Computed values

Compound & Symmetry & Case & measured & Functional & Remark & Result \\
\hline
zinc monoxide & F$\bar{4}$3m, no. 216 & uniaxial strain ∥ [001]: +1.2% & unstrained ZnO (zinc blende, F-43m): band gap = 3.27 eV & GW (G0W0 from r²SCAN) & - & computed bandgap 2.29 eV \\
CrTiCN & R3m, no. 160 & 7.5 GPa & - & DFT-PBEsol & - & D(E) averaged from about 0.2 eV below to about 0.2 eV above E$_F$ 0.706 states/eV per atom; mean Fermi speed 2.173 10⁵ m/s; spin polarization near the Fermi level 40.69 %; maximum site-projected spin moment 0.818 μ_B \\
Gd$_3$ScO & Pm$\bar{3}$m, no. 221 & - & - & DFT-r2SCAN & not the ground state & min. optical phonon freq. at Γ (imag. as negative) 88.66 cm⁻¹ \\
Pt$_2$Mg$_3$In & Pn$\bar{3}$m, no. 224 & - & - & DFT-PBEsol & - & mean atomic volume 20.4 A^3/atom \\
AuPd3In2 & Amm2 & - & - & DFT (LDA) & doubtful: it includes the strain energy of another functional's geometry & E$_f$ -0.44 eV per atom \\
Au$_2$HPS$_4$ & P1, no. 1 & +2% biaxial strain parallel to (001) & - & DFT-PBEsol & - & energy relative to the unstrained structure 0.968 meV atom⁻¹; mean in-plane stress σ$_∥$ (positive = tensile) 0.320 GPa \\
Cs$_2$Li$_4$AsSb & Pmm2, no. 25 & - & - & MACE-MPA-0 (machine-learned potential) & - & mean atomic volume 30.2 A^3/atom \\
Ta$_4$CN$_3$ & Pm, no. 6 & - & - & DFT-r2SCAN & - & D(E) averaged from about 0.2 eV below to about 0.2 eV above E$_F$ 0.411 states/eV per atom \\
Ga$_2$AlNAs$_2$ & P3m1, no. 156 & - & - & PET-OMAD-S (machine-learned potential) & - & E$_f$ -0.16 eV per atom \\
AlBAs$_2$ & P$\bar{4}$m2, no. 115 & -1% biaxial strain parallel to (001) & - & AM05 & - & computed smallest valence-to-conduction band gap at the same k-point 0.618 eV \\
SrCd2O3 & P-3m1 & - & - & DFT-PBEsol & without LO-TO splitting & highest-frequency Γ mode without LO–TO splitting 445 cm⁻¹ \\
YZn2Ga2 & I4/mmm & - & - & DFT-r2SCAN & without LO-TO splitting & highest-frequency Γ mode without LO–TO splitting 257 cm⁻¹ \\
Ge$_2$N$_2$O & Cmc2$_1$, no. 36 & uniaxial strain ∥ [010]: -2% & Ge2N2O (phase not stated): refractive index = 1.8 (film, GeO2 layer nitrided by long ammonia anneal) & DFT-r2SCAN & - & min. optical phonon freq. at Γ (imag. as negative) 143.3 cm⁻¹; ⟨ε$_∞$⟩ 3.854; orientationally averaged refractive index in the long-wavelength limit 1.963 \\
In$_2$Ga$_2$N$_3$As & P3m1, no. 156 & - & - & optB86b-vdW & - & D(E) averaged from about 0.2 eV below to about 0.2 eV above E$_F$ 0.098 states/eV per atom \\
Cs$_2$MgCdAs$_2$ & P$\bar{4}$m2, no. 115 & - & - & SCAN & - & computed bandgap 0.88 eV \\
Ba$_2$AlSbO$_6$ & Fm$\bar{3}$m, no. 225 & - & - & DFT-PBEsol & - & min. optical phonon freq. at Γ (imag. as negative) 136.6 cm⁻¹; ⟨ε$_∞$⟩ 4.562; mean phonon thermal conductivity κ$_{ph}$ at a temperature of 300 K 8.358 W/mK; orientation-averaged phonon thermal conductivity at room temperature for isotopically pure material 8.393 W/mK; orientationally averaged refractive index in the long-wavelength limit 2.136; Δn (n$_e$ − n$_o$) 0.000 \\
ordered Mg$_{0.5}$Cd$_{0.5}$O & R$\bar{3}$m, no. 166 & - & - & vdW-DF-cx & - & mean atomic volume 11.4 A^3/atom \\
Ga2PSb & C2/m & - & - & DFT-PBEsol & - & E$_f$ -0.04 eV per atom \\
K$_2$CaIBr$_3$ & Cm, no. 8 & - & - & DFT-PBEsol & - & E$_f$ -1.93 eV per atom \\
TiPtAuLi & I$\bar{4}$m2, no. 119 & - & - & AM05 & - & mean atomic volume 14.8 A^3/atom \\
La$_2$YTl$_3$Se$_6$ & C2/m, no. 12 & - & - & DFT-r2SCAN & - & mass per unit volume 6.425 g cm⁻³; average nearest-neighbor distance 3.025 Å; lattice parameter a 7.512 Å; cell parameter along the b axis 13.00 Å; lattice constant c 8.091 Å; conventional-cell β 108.0 deg \\
MoCuAl & Fmmm, no. 69 & - & - & SevenNet-0 (machine-learned potential) & doubtful: it relaxed to a cell whose proportions differ from the given one's by over 8% & mean atomic volume 14.9 A^3/atom \\
Cu4Si & I4/m & +2.25% uniaxial strain along [001] & - & HISS & - & computed bandgap 0.00 eV \\
MgZrIrTl & F$\bar{4}$3m, no. 216 & - & - & DFT-r2SCAN & - & mean atomic volume 18.3 A^3/atom \\